Sc$_{28}$InAs$_{18}$Te$_{14}$ in P$\bar{3}$m1, trigonal, spin-unpolarized
functional: r2SCAN+rVV10
formation energy: -1.48 eV/atom

TaS2 in P63mc
functional: r2SCAN+rVV10
density: 6.89 g/cm³
energy above competing phases: 26 meV/atom
cohesive energy: 6.01 eV/atom
states at Fermi level: 0.48 per eV per atom
observed: TaS2 (hexagonal): density = 6.86 g/cm³ (298 K); TaS2 (phase not stated): cohesive energy = 5.87 eV per atom

TiTaNbMo$_2$Tc$_2$ in Pnma, orthorhombic
functional: DFT-r2SCAN
density: 10.64 g/cm³
energy above competing phases: -13 meV/atom
cohesive energy: 6.52 eV/atom
states at Fermi level: 0.31 per eV per atom

Si$_{35}$C$_{37}$ in P$\bar{4}$2m, tetragonal
functional: DFT-HSE06
formation energy: -0.22 eV/atom